DFT results

| crystal | space group | case | theory | remark | result |
|---|---|---|---|---|---|
| Cs2Cu2ZrTe4 | C222 | Sc substituting for Zr, 1 in 4 | PET-OMat-S (machine-learned potential) | - | energy of substitution -0.11 eV |
| orthorhombic Hf3 P1 | Cmcm, No. 63 | - | PBEsol | - | average volume per atom 18.6 Å³/atom |
| orthorhombic Cd8 O2 S3 Se1 Te2 | Pmm2, No. 25 | - | r2SCAN | doubtful: the cell and its end members may not have kept one structure | Cd8S5SeTe2–Cd8O5SeTe2 mixing energy (Pmm2 endmembers as reference) 51.42 meV/atom |
| monoclinic Hf3 Se4 | C2/m, No. 12 | - | rev-vdW-DF2 | doubtful: it includes the strain energy of another functional's geometry | heat of formation -1.22 eV per atom |
| (11-20)-oriented hafnium lead carbide MAX phase surface | - | 8.3 Å film | r2SCAN+rVV10+SOC | - | E_vac − EF 3.81 eV |
| Bi2Ge3O9 | P63/m | B substituting for Ge, 1 in 6 | HSE06 | - | c-axis length 9.722 angstrom; average bond length at the dopant site (4 nearest neighbors) 1.463 angstrom; relative change in volume per atom -4.232 % |
| CoPt3 | Pmmm | (110) surface, 4.4 Å film | r2SCAN | - | calculated energy gap 0.00 eV |
| Ga4AlAs4Sb | R3m | neutral Al-on-Ga antisite (site 4 of 4), 30-atom cell | PBEsol0 | - | calculated largest eigenvalue gap in the neighborhood of the Fermi level 1.136 eV; calculated energy of the lowest unoccupied state relative to the highest occupied state 1.136 eV |
| trigonal Ba2 Sb2 Sr1 | P-3m1, No. 164 | Bi dopant on a Sb site, 1 in 12 | PBEsol | - | calculated energy of the lowest unoccupied state relative to the highest occupied state 0.182 eV |
| (010)-oriented triclinic Hf1 Nb1 Zr3 surface | P-1, No. 2 | 14.0 Å film | PBEsol | - | E_vac − EF 3.83 eV |
| Y3PdAg2 | P4/mmm | (110) surface, 5.0 Å film | r2SCAN | - | mean density of states in a window of roughly ±0.2 eV centred on EF 0.899 states/eV per atom |
| monoclinic Cd2 Hg3 Te7 Zn2 | Cm, No. 8 | - | r2SCAN | - | lattice constant a 7.874 angstrom; lattice parameter b 4.545 angstrom; c-axis length 26.25 angstrom |